First-principles data

Calculations on ordered RuGe0.5Si0.5 in P21 (under uniaxial strain of -0.8% in the [001] direction) with PBEsol yield a length of lattice vector a of 4.769 Å, a b lattice parameter of 4.777 Å, a length of lattice vector c of 4.732 Å, a crystal density of 9.332 g/cc, an average nearest-neighbor distance of 2.412 Å and a minimum first-shell distance around Ru of 2.394 Å.
Calculations on Ir6MoTi5 in Pm ((010) biaxial strain, ε = -0.75%) with PBEsol yield a length of lattice vector a of 5.367 Å, a b lattice parameter of 4.461 Å, a length of lattice vector c of 7.365 Å, a crystal density of 14.15 g/cc, an average nearest-neighbor distance of 2.593 Å and a minimum first-shell distance around Mo of 2.594 Å.
Calculations on WS3 (tungsten trisulfide) in Pm-3m with r2SCAN yield a length of lattice vector a of 4.666 Å, a crystal density of 4.577 g/cc, an average nearest-neighbor distance of 2.333 Å, a minimum first-shell distance around W of 2.333 Å and a maximum first-shell bond length around tungsten of 2.333 Å.
Calculations on Bi2Sn3 in Pn-3m with PBEsol yield a length of lattice vector a of 7.203 Å, a crystal density of 6.880 g/cc and an average nearest-neighbor distance of 3.119 Å.
Measurements on Cs2SnCl6 (Fm-3m) find a = 10.37 Å (K2PtCl6 type (J1_1)). With r2SCAN, we obtain for vacancy-ordered double perovskite cesium hexachlorostannate a length of lattice vector a of 10.48 Å, a crystal density of 3.444 g/cc, an average nearest-neighbor distance of 2.734 Å, a minimum first-shell distance around Sn of 2.455 Å and a maximum first-shell bond length around tin of 2.455 Å.
Calculations on Ge2SSe in Pmn21 with rev-vdW-DF2 yield a length of lattice vector a of 3.787 Å, a b lattice parameter of 10.82 Å, a length of lattice vector c of 4.357 Å, a crystal density of 4.769 g/cc, an average nearest-neighbor distance of 2.514 Å and a minimum first-shell distance around S of 2.444 Å.
Calculations on Ni4PtFe in P3m1 with PBEsol yield a length of lattice vector a of 2.560 Å, a length of lattice vector c of 12.24 Å, a crystal density of 11.61 g/cc, an average nearest-neighbor distance of 2.462 Å, a minimum first-shell distance around Ni of 2.433 Å and a maximum first-shell bond length around nickel of 2.668 Å.
With PBEsol, we obtain for NbHf2N3 in P-3m1 a length of lattice vector a of 3.158 Å, a length of lattice vector c of 7.698 Å, a crystal density of 12.29 g/cc and an average nearest-neighbor distance of 2.216 Å.